Formula; Space group; Functional; Result
Mg2AgAu3; P4/mmm; r²SCAN; "Ag 4d partial density of states at the Fermi level per eV per Ag atom 0.037; Au 5d partial density of states at the Fermi level per eV per Au atom 0.050"
K2LiBiCl6; P21/c; r2SCAN+rVV10; calculated lowest direct bandgap including spin-orbit interaction 3.10 eV